| formula | system | theory | remark | result |
|---|---|---|---|---|
| a shorted capacitor of polar (Pca21) Hf0.5Zr0.5O2 (001) on Ti-ended TiN(111) and under Au(111) | 8 cation planes thick, ordered alloy, rock-salt TiN and fcc Au strained to fit the film, abrupt single-domain model, polarization counted from cubic fluorite | PBEsol on r2SCAN+rVV10 geometries | not checked against measurements; an electrode reconstructed | difference between the polarities in the two interfaces' mean electron barrier (polarized up minus down) 0.91 eV; energy difference between the polarities (polarized up minus down) -1.62 J/m² |
| capacitor at V = 0 (film: wurtzite Al0.67Sc0.33N (0001), both electrodes: TiN (111) with Ti termination) | 8 cation planes thick, ordered alloy with zigzag chains of the rarer cation, rock-salt TiN strained to fit the film, single domain, with Y in place of all the outermost cations at its top interface | TASK on r2SCAN+rVV10 geometries | not checked against measurements; the electrode is strained by up to 5.6%; an interface reacted; carriers spilled into the film in r2SCAN+rVV10, so barriers and fields reflect a pinned band edge, not the interface | difference between the polarities in the two interfaces' mean electron barrier (polarized up minus down) 0.41 eV |